DFT results

Q: What does PBEsol give for CaAl$_{2}$C$_{2}$ in P2/m, no. 10 (remark: doubtful: it includes the strain energy of another functional's geometry)?
A: The energy of formation is 0.2 eV per atom.